iridium monosilicide (IrSi) [No. 62], one I atom captured by the Ir monovacancy by r2SCAN+rVV10 on rescaled r2SCAN geometries (remark: not checked against measurements; the lowest interstitial has a host atom off its site, which may take a high barrier to reach; the small cell strains the interstitial, raising its energy) -> log₁₀(N_vac/N_host) for a trapped I fraction of 0.5 at T = 100 °C -29.1, log₁₀(N_vac/N_host) for a trapped I fraction of 0.5 at T = 400 °C -16.1, log₁₀(N_vac/N_host) for a trapped I fraction of 0.5 at T = 800 °C -10.1